DFT results

orthorhombic C₅H₉GdN₂O₈ (space group #20) was studied in r2SCAN+rVV10, where its electron density of states mass equals 16 m_e, its effective density of conduction states at 300 K equals 1.6e+21 per cm³, its distance to the next conduction band of its spin equals 0.00 eV, its hole mass equals 9.5 m_e, its hole density of states mass equals 9.6 m_e and its effective density of valence states at 300 K equals 7.5e+20 per cm³.